intermetallic Mg2La3Sn [Cmmm, No. 65] by SG4 => formation energy from the elements -0.37 eV/atom
intermetallic Hf3Co4Zn [R-3m, No. 166] by MACE-MPA-0 (machine-learned potential) => formation energy from the elements -0.38 eV/atom
CaLi4P2 [R-3m] by LDA (remark: doubtful: it includes the strain energy of another functional's geometry) => formation energy from the elements -0.91 eV/atom
CsOsF6 [R-3m] by HSE06 => formation energy from the elements -2.33 eV/atom
vacancy-ordered double perovskite Br6Cs2Ru by MACE-MPA-0 (machine-learned potential) => formation energy from the elements -1.19 eV/atom
As2GaIn3P2 [Amm2, No. 38] by HSE06 => formation energy from the elements -0.36 eV/atom
BaF6S [C2, No. 5] by PBEsol => formation energy from the elements -2.46 eV/atom
manganese germanide (MnGe4) [Im-3m, No. 229] by r2SCAN (remark: doubtful) => formation energy from the elements 0.23 eV/atom
intermetallic Zr3PdAu5Al3 [Imm2, No. 44] by HSE06 => formation energy from the elements -0.66 eV/atom
vanadium zirconium tantalum germanide (VZrTa2Ge2) [I4mm, No. 107] by LDA (remark: doubtful: it includes the strain energy of another functional's geometry) => formation energy from the elements -0.38 eV/atom
SeSr2Te [R3m, No. 160] by SG4 => formation energy from the elements -1.76 eV/atom
HfSi3CGe3 [R3m] by PBEsol => formation energy from the elements 0.04 eV/atom
Cd2Pb2S3Se [R-3m, No. 166] by PET-OMAD-S (machine-learned potential) => formation energy from the elements -0.52 eV/atom
AlSeSi [R-3m, No. 166] by r²SCAN+rVV10 => formation energy from the elements -0.57 eV/atom
iron aluminum hydride (FeAlH6) [R-3, No. 148] by PET-OMat-S (machine-learned potential) => formation energy from the elements 0.18 eV/atom
magnesium gallium telluride (MgGa2Te4) [P-42m, No. 111] by LAK (remark: doubtful: it includes the strain energy of another functional's geometry) => formation energy from the elements -0.56 eV/atom